Simulation summary

Crystal & Symmetry & Method & Energy of formation [eV/atom] \\
\hline
rhombohedral bismuth & - & r2SCAN+rVV10 & 0.00 \\
AsLiNaO₆Sb & R3, #146 & r2SCAN+rVV10 & -1.78 \\
C₂Sc₂W & C2/c, #15 & r2SCAN & -0.57 \\
AsLi₂Mn₂RbSi & P4/nmm, #129 & r2SCAN & -0.44 \\
CMg₂Zr₂ & P3̄m1, #164 & r2SCAN & -0.45 \\
Mg4V2O9 & P-3c1 & r2SCAN & -2.79 \\
ordered SiSe₁.₅S₀.₅ & I2₁2₁2₁, #24 & r2SCAN+rVV10 & -0.52 \\
Bi₂O₈Se₂ & P2₁/c, #14 & HSE06+D3 & -0.91 \\
Cu₃F₂K₂MgNi & P4/nmm, #129 & r2SCAN & -1.24 \\
Ta32Se5S8 & C2/m & r2SCAN+rVV10 & -0.54 \\
F₁₁NbOSn₃ & P1, #1 & r2SCAN & -2.76 \\
MnN₄ & I4₁/amd, #141 & r2SCAN & 0.09 \\
Cs₂O₃Pb & Cmcm, #63 & HSEsol & -1.21 \\
Al₈Cu₁₅In₈RhS₃₂ & P2, #3 & r2SCANh & -0.83 \\
Al₅GaSe₆ & C2/m, #12 & r2SCAN+rVV10 & -0.80 \\
RhInBi & Fmmm & r2SCAN & -0.20 \\